Simulation summary

HSE run on La2O8ScY (Cm) finished: mean interatomic distance between yttrium and its 8 nearest neighbouring atoms = 2.390 Å, mean interatomic distance between scandium and its 8 nearest neighbouring atoms = 2.340 Å